[PET-OMat-S (machine-learned potential)] trigonal GaAlBN3 (P3m1): C44 = 104.1 GPa